Computed values

HSE predicts that Rb2Au2Se3S in Amm2 (remark: doubtful: it includes the strain energy of another functional's geometry) has an enthalpy of mixing ΔH_mix from the P4/mbm end members RbAuS2 and RbAuSe2 of 4.114 meV/atom.
r²SCAN gives Cs2NaAsBrCl5 in I4mm a heat of formation of -1.67 eV atom⁻¹.
GGA-PBEsol predicts that Ge2BiSbTe5 in Cm has a softest optical mode frequency at q = 0 (negative if unstable) of -43.21 1/cm.
PET-OMat-S (machine-learned potential) predicts that BaN6 in P21/m has a heat of formation of -0.29 eV atom⁻¹. In experiments on it, the formation enthalpy is -5.3 kcal/mol.
PET-MAD-S 1.6 (machine-learned potential) predicts that LaHfAs in P4/nmm has a bulk modulus of 66 GPa.
HSE gives In2Al5P3As4 in R3m an electron effective mass m* of 0.33 mₑ.
GGA-PBEsol predicts that Cu2SnTe3 in Imm2 has a mean atomic volume of 28.0 A^3/atom.
r2SCAN+D3(BJ) predicts that Cd3Zn2Se2Te3 in R3m (under biaxial strain of -1.5% in the (0001) plane) has a mean atomic volume of 28.9 A^3/atom.
HSE predicts that Sc3Sb2Se in Immm (-3.6% [100] uniaxial strain) has a mean atomic volume of 23.2 A^3/atom.
SevenNet-0 (machine-learned potential) predicts that CrB-type NbB has a softest optical mode frequency at q = 0 (negative if unstable) of 131.0 1/cm.
vdW-DF-C09 gives CaLaAuCu in P3m1 a DOS near EF (about ±0.2 eV) of 0.921 states/eV per atom and an avg. Fermi velocity vF of 2.761 10⁵ m/s.
PET-OMat-S (machine-learned potential) gives Pt3Ni2In in P4/mmm a mean atomic volume of 14.8 A^3/atom.